Simulation summary

We ran LAK with a full core hole on r²SCAN geometries on an O atom (neighbours Zn at 1.90 Å (which has 3 O), Zn at 1.98 Å (4 O), Zn at 2.02 Å (4 O), In at 2.44 Å (6 O); 2.45 Å from the defect) at an O vacancy (charge +2; the missing O was bonded to 4 Zn; nearest metals Zn at 2.0 Å, Zn at 2.1 Å, Zn at 2.3 Å, Zn at 2.5 Å and Zn at 3.3 Å) in amorphous ternary oxide containing indium and zinc in a mole ratio of 1 to 5 (1 eV broadening, energy scale calibrated to ZnO's measured peak) (remark: not checked against measurements; a learned potential made the glass; includes a lasting rearrangement of the glass) and found that its peak cross-section of the O K-edge absorption (1st of 3 peaks) is 0.86 Mb, its peak cross-section of the O K-edge absorption (2nd of 3 peaks) is 0.91 Mb and its peak cross-section of the O K-edge absorption (3rd of 3 peaks) is 0.35 Mb.